{"formula": "cubic tin germanide (SnGe7)", "sg": "P-43m", "xc": "GFN1-xTB (tight binding)", "Poisson's ratio (Hill average)": 0.311, "Vickers hardness (empirical estimate) [GPa]": 4.536, "longitudinal speed of sound in a polycrystal [km/s]": 4.602, "transverse speed of sound in a polycrystal [km/s]": 2.410, "elastic Debye temperature [K]": 273.9}
{"formula": "Cu3Au-type Pt3Sn", "xc": "r2SCAN", "remark": "without LO-TO splitting", "top optical phonon [cm-1]": 172}
{"formula": "KAgO", "sg": "I4/mmm", "xc": "r2SCAN+D3(BJ)-ATM+SOC", "remark": "doubtful", "hole mass (harmonic mean over directions) [m_e]": 3.175}
{"formula": "TiWN", "sg": "Cm", "case": "-0.75% biaxial strain in the (001) plane", "xc": "PET-OMAD-S (machine-learned potential)", "energy relative to the unstrained cell [meV/atom]": 1.408, "mean in-plane stress, positive in tension [GPa]": -2.623}
{"formula": "CdMn2SiO6", "sg": "P-3m1", "xc": "LDA", "remark": "not the ground state", "net moment [μB/atom]": 0.80}
{"formula": "cubic K2SeBr6 (potassium hexabromoselenate)", "sg": "Fm-3m", "xc": "PET-OMAD-S (machine-learned potential)", "bulk modulus [GPa]": 14, "observed": "bulk modulus = 16.7 GPa"}
{"formula": "tetragonal intermetallic LaCaBi", "sg": "I4/mmm", "xc": "SevenNet-0 (machine-learned potential)", "volume [Å³/atom]": 33.6}
{"formula": "rhombohedral PbGeAs2", "sg": "R3m", "xc": "PET-OMAD-S+D3(BJ) (machine-learned potential)", "energy of formation [eV/atom]": 0.19}
{"formula": "orthorhombic Sb3N5", "sg": "Cmcm", "case": "+1.2% strain applied along the [001] axis", "xc": "PET-OMat-S (machine-learned potential)", "energy relative to the unstrained cell [meV/atom]": 1.535, "uniaxial stress, positive in tension [GPa]": 2.853}
{"formula": "trigonal W3PtS2Se6", "sg": "P3m1", "xc": "r2SCAN", "density of states within about 0.4 eV of the Fermi level [states/eV per atom]": 0.216}
{"formula": "Ta4MoC5", "sg": "R-3m", "xc": "PET-MAD-S 1.6 (machine-learned potential)", "bulk modulus [GPa]": 264}
{"formula": "monoclinic Ge11Si", "sg": "Cm", "xc": "HSE06", "calculated smallest direct gap [eV]": 0.859}
{"formula": "linzhiite (iron disilicide)", "case": "+1.5% strain applied along the [100] axis", "xc": "PBE", "lattice constant c [Å]": 5.140, "density [g/cm³]": 4.861, "mean distance to the nearest neighbour [Å]": 2.355, "shortest distance from Fe to its first shell of neighbours [Å]": 2.383, "longest distance from Fe to its first shell of neighbours [Å]": 2.383, "mean transverse strain [%]": -0.277, "observed": "unstrained FeSi2 (ferdisilicite, tetragonal, P4/mmm): density = 5.05 g/cm³ (X-ray density); unstrained FeSi2 (tetragonal FeSi2 type, P4/mmm): a = 2.679, c = 5.12 Å"}
{"formula": "hexagonal MoNb2CN2", "sg": "P-6m2", "xc": "SCAN", "calculated band gap [eV]": 0.00}
{"formula": "rock-salt lanthanum bismuthide", "xc": "r2SCAN+D4", "volume [Å³/atom]": 36.6}
{"formula": "hcp osmium", "case": "under biaxial strain of +3% in the (11-20) plane", "xc": "PBE", "lattice constant a [Å]": 2.806, "lattice constant c [Å]": 4.478, "density [g/cm³]": 21.18, "mean distance to the nearest neighbour [Å]": 2.712, "shortest distance from Os to its first shell of neighbours [Å]": 2.712, "longest distance from Os to its first shell of neighbours [Å]": 2.806, "observed": "unstrained Os (hexagonal, P63/mmc): a = 2.734 Å (298 K), density = 22.57 g/cm³ (298 K)"}